Calculated properties

LDA run on cubic lead(II) titanate, optimization started from an orthorhombic Pmmm cell finished: bulk modulus = 207 GPa; vs measured: PbTiO3 (P4mm): bulk modulus 81.56 GPa